We ran PW91 on cubic Mg2OsH6 in Fm-3m, #225 ((111)-plane biaxial strain: +1%) and found that its mean atomic volume is 8.3 A^3/atom.
We ran SevenNet-l3i5 (machine-learned potential) on SrPbZrHfO6 in Pm and found that its bulk modulus K is 131 GPa.